Calculated properties

rVV10 run on CBrN (P4/nmm), at 1.5 GPa finished: calculated direct band gap = 4.875 eV
DFT (PBEsol) run on CuRuAl2 (P4/mmm) finished: mean atomic volume = 13.1 A^3/atom
revTPSS run on tetragonal MoP (molybdenum monophosphide) (I4₁md) finished: electronic DOS in a window of about ±0.2 eV centered on the Fermi energy = 0.600 states/eV per atom, ⟨vF⟩ = 4.018 10⁵ m/s
r2SCAN+D3(BJ) run on tetragonal BrCl₃Cs₂Sn (I4mm) finished: electron effective mass m* = 0.26 m0
SG4 run on La2Y2In2O (I4/mmm) finished: calculated energy band gap = 0.00 eV
vdW-DF-cx run on VSe5 (Cmcm), spins ferromagnetic finished: magnetic moment per atom = 0.16 Bohr magnetons per atom
v2-sregTM run on hexagonal ordered TiSe₁.₅Te₀.₅ (P6̄m2), [0001] axis strained uniaxially by -2.4% finished: electronic DOS in a window of about ±0.4 eV centered on the Fermi energy = 0.612 states/eV per atom
rev-vdW-DF2 run on monoclinic GaBr₂ (gallium(II) bromide) (Cm), with the lattice vectors of GaI₂ (remark: doubtful: two programs disagree under rev-vdW-DF2) finished: orientationally averaged effective hole mass (harmonic average) = 2.240 m0
PET-OMat-S (machine-learned potential) run on Li2HgSiSSe3 (P1), P1 order with 50% unlike pairs finished: formation enthalpy = -0.75 eV/atom
hybrid DFT (HSE06) run on rhombohedral Ag₃Bi₂Na₃ (R3̄m) finished: mean atomic volume = 27.3 A^3/atom
DFT-LDA run on monoclinic BaGaO₈P₂ (C2/m) (remark: doubtful: it includes the strain energy of another functional's geometry) finished: formation enthalpy = -2.59 eV/atom
MACE-MPA-0 (machine-learned potential) run on Hf3Ta5N8 (Amm2) finished: incompressibility = 327 GPa
DFT (r2SCAN) run on TaCo (Pm-3m), -2% biaxial strain in the (001) plane (remark: not the ground state; doubtful) finished: element-resolved orbital moment for the most magnetic element = 0.093 μ_B, strain energy per atom = 12.20 meV atom⁻¹, half-trace of the in-plane stress tensor (compression negative) = -7.004 GPa
DFT (PBEsol) run on monoclinic Ca₃WO₆ (tricalcium tungstate) (P2₁/c), +1.5% (100) biaxial strain finished: calculated direct band gap = 3.359 eV
DFT (r2SCAN) run on rhombohedral RhTa₂V₃ (R3̄m) finished: mean atomic volume = 15.0 A^3/atom
DFT (PBEsol) run on trigonal CGeHfNb (P3̄m1) finished: mean atomic volume = 14.8 A^3/atom